Calculated properties

TaTi2Si3C6 in P3m1 was studied in r²SCAN, where its cell parameter a equals 3.199 Å and its cell parameter along the c axis equals 16.07 Å.
InGa3Al2N6 in P3m1 was studied in HSE06@PBE, where its theoretical maximum gap around the Fermi energy equals 2.194 eV and its theoretical electronic gap between occupied and empty levels equals 2.194 eV.